First-principles data

formula, symmetry, case, theory, E_vac − E_VBM [eV]
Cd5SSe2Te2, Cm, "(010) surface, 4.4 Å film", r²SCAN, 5.86
HfZrTiS6, -, sheet, TM, 6.33
Rb2Ni3S4, "Fmmm, No. 69", "(110) face, 5.0 Å film", r²SCAN, 3.02
SrPtTeO6, "P312, No. 149", "(11-20) face, 5.2 Å film", TM, 6.00
Pb3CdSSe3, "Cm, No. 8", "(010) face, 8.4 Å film", HSE06, 5.17
SnGe2, I41/amd, "(001) surface, 18.0 Å film, hydrogen-capped", r²SCAN, 4.45
InSiS3, P-31m, "sheet, 2 layers", HSE06+D3, 6.88
Y2ScInN4, "Pmm2, No. 25", "(100) face, 11.9 Å film", r²SCAN+D3(BJ), 3.63
Al2O3, "P6_3/mmc, No. 194", "(10-10) face, 7.8 Å film", r²SCAN, 6.53
B5P2AsSb2, "C2, No. 5", "(100) face, 15.3 Å film", HISS, 5.30
CsRb2MgBr5, Immm, "(100) surface, 5.2 Å film", HISS, 6.62
Be2Zn3SSe4, "I-4m2, No. 119", "(100) face, 7.6 Å film", PBEsol, 5.59